First-principles data

When In2AlGaS4 (I-42m, no. 121) (on the lattice of In2AlGaSe4) is calculated with rMGGAC, the electronic density of states near the Fermi level (within about 0.2 eV) is 0.056 states/eV per atom. We ran r2SCAN meta-GGA on RhPtSi (F-43m, no. 216) and found that its electronic density of states near the Fermi level (within about 0.2 eV) is 0.317 states/eV per atom, its average electron speed at the Fermi level is 9.284 10⁵ m/s, its polycrystalline shear modulus in the Voigt-Reuss-Hill approximation is 84.87 GPa, its VRH-averaged elastic modulus E is 227.0 GPa, its second-order elastic constant C11 is 438.2 GPa and its second-order elastic constant C12 is 130.3 GPa. When Y2AgSn (Amm2, no. 38) is calculated with MS-PBEl, the electronic density of states near the Fermi level (within about 0.2 eV) is 0.709 states/eV per atom and the average electron speed at the Fermi level is 2.987 10⁵ m/s. When Al2HfZn3 (P4/mmm) is calculated with HSE06 hybrid DFT, the electronic density of states near the Fermi level (within about 0.2 eV) is 0.363 states/eV per atom. When TiMoN2 (I41/amd, no. 141) is calculated with WC, the electronic density of states near the Fermi level (within about 0.2 eV) is 0.608 states/eV per atom. When Ti4Al3 (P6/mmm, no. 191) (+4.5% shear strain between [1-100] and [0001]) is calculated with MS0, the electronic density of states near the Fermi level (within about 0.2 eV) is 0.535 states/eV per atom, the total energy per atom referenced to zero strain is 9.113 meV/atom and the shearing stress is 3.901 GPa. When Na2Ga2SSe3 (R3m) is calculated with HSE06+D3(BJ), the electronic density of states near the Fermi level (within about 0.2 eV) is 0.817 states/eV per atom. We ran r2SCAN meta-GGA on anti-CdI2-type Ti2O and found that its electronic density of states near the Fermi level (within about 0.2 eV) is 0.323 states/eV per atom, its average electron speed at the Fermi level is 4.237 10⁵ m/s, its polycrystalline shear modulus in the Voigt-Reuss-Hill approximation is 120.5 GPa, its VRH-averaged elastic modulus E is 300.5 GPa, its second-order elastic constant C11 is 362.5 GPa and its second-order elastic constant C12 is 99.04 GPa.